DFT results

formula  symmetry  case  functional  remark  result
Ni3Pt3Fe2  P-4m2  -1% biaxial strain parallel to (001)  EAM (force field)  -  strain energy per atom 1.112 meV/atom; average in-plane normal stress (+ tensile, − compressive) -1.504 GPa
NbTaLi2O6  R-3  +2.4% uniaxial strain parallel to [0001]  MACE-MPA-0 (machine-learned potential)  -  strain energy per atom 3.884 meV/atom; uniaxial normal stress (compression negative) 4.767 GPa
Pt3Fe  P4/mmm  +1.5% biaxial strain parallel to (001)  EAM (force field)  -  strain energy per atom 4.900 meV/atom; average in-plane normal stress (+ tensile, − compressive) 3.678 GPa
CSi3  P-4m2  +4.5% shear deformation between [100] and [001]  DFT-r2SCAN  doubtful: it includes the strain energy of another functional's geometry  strain energy per atom 11.60 meV/atom
BaPbZr2O6  P4/mmm  +0.8% uniaxial strain along [001]  DFT-PBEsol  -  strain energy per atom 0.769 meV/atom; uniaxial normal stress (compression negative) 2.197 GPa
SnHfO4  P21/c  +3% axial strain along [001] at fixed cross-section  SevenNet-l3i5 (machine-learned potential)  -  strain energy per atom 9.725 meV/atom; uniaxial normal stress (compression negative) 8.032 GPa
Ga2NP  Pm  +2% biaxial strain parallel to (100)  MACE-MPA-0+D3(BJ) (machine-learned potential)  -  strain energy per atom 5.595 meV/atom; average in-plane normal stress (+ tensile, − compressive) 2.901 GPa
GaAl3S6  R3  +2.25% axial strain along [0001] at fixed cross-section  MACE-MPA-0 (machine-learned potential)  -  strain energy per atom 4.496 meV/atom; uniaxial normal stress (compression negative) 3.532 GPa
HgCdSSe  P3m1  +2% biaxial strain parallel to (0001)  MACE-MPA-0 (machine-learned potential)  -  strain energy per atom 5.078 meV/atom; average in-plane normal stress (+ tensile, − compressive) 1.397 GPa
TaW2Nb  P2/m  -2.4% equibiaxial strain in (001), other strain components zero  PET-OMat-S (machine-learned potential)  -  strain energy per atom 33.30 meV/atom; average in-plane normal stress (+ tensile, − compressive) -13.88 GPa
SiC  P-6m2  +3.6% biaxial strain parallel to (0001)  DFT (LDA)  -  strain energy per atom 70.71 meV/atom; average in-plane normal stress (+ tensile, − compressive) 22.91 GPa
MoWSe4  Pmmn  +0.5% uniaxial strain parallel to [010]  MACE-MPA-0+D3(BJ) (machine-learned potential)  -  strain energy per atom 0.104 meV/atom; uniaxial normal stress (compression negative) 0.334 GPa
AuLaCaSi3  Amm2  -2.25% equibiaxial strain in (001), other strain components zero  CHGNet 0.3.0 (machine-learned potential)  -  strain energy per atom 8.497 meV/atom; average in-plane normal stress (+ tensile, − compressive) -2.928 GPa
Ge  P43212  +1.5% uniaxial strain parallel to [110]  DFT-PBEsol  -  strain energy per atom 1.454 meV/atom; uniaxial normal stress (compression negative) 1.520 GPa
Ti2SiGe  Pmma  +4.5% biaxial strain in the (100) plane  PET-MAD-S 1.6 (machine-learned potential)  doubtful: it relaxed to a cell whose proportions differ from the given one's by over 8%  strain energy per atom 9.417 meV/atom; average in-plane normal stress (+ tensile, − compressive) 1.773 GPa
Li2SiO3  Cmc21  -1.2% biaxial strain in the (001) plane  rigid-ion Morse (force field)  -  strain energy per atom 1.532 meV/atom; average in-plane normal stress (+ tensile, − compressive) -2.095 GPa
RhCoAs  Pnma  +2.4% uniaxial strain along [010]  MACE-MPA-0 (machine-learned potential)  -  strain energy per atom 4.239 meV/atom; uniaxial normal stress (compression negative) 4.341 GPa
InAg  P4/mmm  +3% equibiaxial strain in (110), other strain components zero  SevenNet-l3i5 (machine-learned potential)  doubtful: it relaxed to a cell whose proportions differ from the given one's by over 8%  strain energy per atom 11.87 meV/atom; average in-plane normal stress (+ tensile, − compressive) 2.719 GPa
ferroelectric TaLiO3  R3c  +2.4% biaxial strain parallel to (0001)  DFT-PBE  -  strain energy per atom 7.704 meV/atom; average in-plane normal stress (+ tensile, − compressive) 4.869 GPa
SnSi3O8  C2/m  -2% biaxial strain parallel to (010)  DFT-PBEsol  -  strain energy per atom 11.14 meV/atom; average in-plane normal stress (+ tensile, − compressive) -10.07 GPa
Hg2Pt  P4/mmm  +1.5% uniaxial strain parallel to [110]  PET-MAD-S 1.6 (machine-learned potential)  -  strain energy per atom 0.538 meV/atom; uniaxial normal stress (compression negative) 0.537 GPa
AlInPSb  P-4m2  -3% uniaxial strain parallel to [100]  DFT-PBEsol  -  strain energy per atom 6.405 meV/atom; uniaxial normal stress (compression negative) -2.464 GPa
GeSiO4  C2  +1.5% equibiaxial strain in (001), other strain components zero  DFT-PBEsol  -  strain energy per atom 1.003 meV/atom; average in-plane normal stress (+ tensile, − compressive) 0.902 GPa
MgCd3Zn4O8  P3m1  +1% uniaxial strain along [0001], other dimensions held  DFT-PBE  -  strain energy per atom 0.706 meV/atom; uniaxial normal stress (compression negative) 1.870 GPa
GeSi2O6  C2  +3% equibiaxial strain in (001), other strain components zero  rigid-ion Morse (force field)  -  strain energy per atom 5.409 meV/atom; average in-plane normal stress (+ tensile, − compressive) 2.008 GPa
WZrTe8  P422  +2.4% biaxial strain parallel to (001)  DFT-PBEsol  -  strain energy per atom 9.499 meV/atom; average in-plane normal stress (+ tensile, − compressive) 2.098 GPa
CoFeMn  I4mm  +2% axial strain along [100] at fixed cross-section  MEAM (force field)  -  strain energy per atom 2.729 meV/atom; uniaxial normal stress (compression negative) 3.676 GPa
W3MoS8  Pmm2  -1.2% biaxial strain in the (010) plane  GFN1-xTB (tight binding)  -  strain energy per atom 3.525 meV/atom; average in-plane normal stress (+ tensile, − compressive) -2.808 GPa
Ti2ZrPb3O9  Pmm2  +3% equibiaxial strain in (100), other strain components zero  DFT (LDA)  -  strain energy per atom 17.02 meV/atom; average in-plane normal stress (+ tensile, − compressive) 6.821 GPa
Zn3S2Se  P3m1  -1.5% biaxial strain parallel to (0001)  PET-MAD-S 1.6 (machine-learned potential)  -  strain energy per atom 4.291 meV/atom; average in-plane normal stress (+ tensile, − compressive) -2.252 GPa
SnGeSeTe  -  sheet, uniaxially strained in-plane by +1.6%, normal to a shortest lattice vector  PET-MAD-S 1.6 (machine-learned potential)  doubtful: it relaxed to a cell whose proportions differ from the given one's by over 8%  strain energy per atom 0.654 meV/atom; uniaxial stress as force per unit width (positive for tension) 0.180 N/m
CuAu-ordered GaInSb2  -  -2.4% uniaxial strain parallel to [100]  DFT-PBE  -  strain energy per atom 3.689 meV/atom; uniaxial normal stress (compression negative) -1.527 GPa